| formula | space group | functional | result |
|---|---|---|---|
| Cs3Tl2NpSe6 | C2/m | r²SCAN+rVV10 | Np-site μ_spin magnitude (incl. SOC) 2.91 μB; net spin moment μS from a spin-orbit calculation 3.20 μB per formula unit |
| Fe4Ni15Zn | P4/mmm | r2SCAN | formation energy -0.13 eV atom⁻¹ |
| Ta₂NiZn₃ | P6₃/mmc | r2SCAN | density of electronic states at εF 0.62 per eV per atom |
| AlB2-type yttrium disilicide | - | r2SCAN | 4d orbital population per Y atom (occupied states) 2.3; normalized first moment of the occupied Y 4d projected density of states about EF -2.98 eV; 3p orbital population per Si atom (occupied states) 2.9; normalized first moment of the occupied Si 3p projected density of states about EF -4.42 eV |
| Cs₈Sb₂Se | Immm | HSE06 | computed band gap 1.08 eV |
| Ac3MnRe2N8 | P-3m1 | HSE06 | computed single-spin-channel band gap 2.64 eV |
| Nb₂NiRh | P4/mmm | r2SCAN | partial DOS of Nb 4d states at EF per eV and Nb atom 0.99; partial DOS of Ni 3d states at EF per eV and Ni atom 0.72; partial DOS of Rh 4d states at EF per eV and Rh atom 0.48 |
| Cs₂NaAlAs₂ | Ibam | r²SCAN+rVV10 | effective mass of electrons along the crystallographic c axis 0.44 m₀; me* along a 0.48 m₀; electron effective mass me* along the b direction 1.5 m₀ |
| Ba₃InBi | C2/m | r²SCAN+rVV10 | plasma frequency ωp 1.63 eV; RMS Fermi velocity 2.23 ×10⁵ m/s; ρ0λ product 43.9 ×10⁻¹⁶ Ω m²; min. plasma freq. 1.49 eV; largest intraband plasma frequency 1.74 eV; resistivity × MFP along the best axis 41.4 ×10⁻¹⁶ Ω m² |
| ScHf₂TaCo₈ | R3m | r²SCAN with spin–orbit coupling | MAE per unit volume -0.73 MJ/m³; MCA energy -0.091 meV per magnetic atom; spin part of the magnetisation 0.61 T |
| Ac₆MnSi₂S₁₄ | P3 | r²SCAN+rVV10 | μ_0M_s 0.10 T |
| Y5MgAu6 | Immm | r2SCAN | unscreened Drude plasma energy 4.36 eV; lowest unscreened intraband plasma energy over electric-field directions 3.99 eV; lowest plasmon energy 12.07 eV; localised surface plasmon Q factor (−ε1/ε2) for 633 nm light 0.76; absorptance averaged over the solar spectrum in the opaque limit 35 %; light transmittance τv of a 10 nm layer 51 % |
| K₃CmF₈ | I4/mmm | r2SCAN | electron effective mass mn* (density of states) 8.3 m₀; CB effective density of states at 300 K 6e+20 per cm³; ΔE to next CB (same spin) 0.74 eV; energy of the opposite-spin conduction band minimum above the CBM 2.52 eV; hole effective mass 11 m₀; density-of-states mass md* for holes 8.3 m₀ |
| NpTaO4 | P2/c | r2SCAN | mean atomic volume 13.3 A^3/atom |
| KBaNpO₄ | I4mm | r²SCAN+U | mean atomic volume 18.3 A^3/atom |
| LiHgI₃ | Cmc2₁ | r²SCAN+rVV10 | mean atomic volume 34.7 A^3/atom |
| BaPd(NO₂)₄·H₂O | P2₁/c | r²SCAN shifted to the HSE06 gap | absorption threshold for vertical transitions at α = 1 μm⁻¹ 3.89 eV; computed absorption onset relative to the band gap 0.03 eV; absorption threshold for vertical transitions at α = 10 μm⁻¹ 4.24 eV; α at 589 nm (direct transitions only) 0.00 per μm; photovoltaic efficiency limit of a 0.5 μm film from direct optical transitions 0.1 % |
| BiNiPaO₆ | P312 | r²SCAN+U | computed band gap 1.86 eV |
| Ti₂Pt₉Ge | P4/mmm | r2SCAN | maximum ρλ over the transport axes 47.0 ×10⁻¹⁶ Ω m² |
| Sc₄FeAu | C2/c | r2SCAN | computed band gap 0.00 eV |
| Sr₃Ag₂ | R3̄ | r2SCAN | formation energy -0.24 eV atom⁻¹ |
| Ti₃TaC₄ | Pm3̄m | r2SCAN | ε″ (interband, 0.5 eV) 10; ε″ (interband, 0.75 eV) 7.3; ε″ (interband, 1 eV) 7.5; ε″ (interband, 1.25 eV) 7.8; ε″ (interband, 1.5 eV) 8.3; ε″ (interband, 2 eV) 12 |
| MgPtGa6 | C2/m | r2SCAN | partial DOS of Pt 5d states at EF per eV and Pt atom 0.15; partial DOS of Ga 4s states at EF per eV and Ga atom 0.065; partial DOS of Ga 4p states at EF per eV and Ga atom 0.30 |
| GeH3SBr3 | Pc | r²SCAN+rVV10 | electron effective mass mn* (density of states) 0.45 m₀; CB effective density of states at 300 K 7.5e+18 per cm³; energy separation to the next conduction band 0.11 eV; hole effective mass 0.22 m₀; density-of-states mass md* for holes 0.21 m₀; effective density of states in the valence band at 300 K 2.4e+18 per cm³ |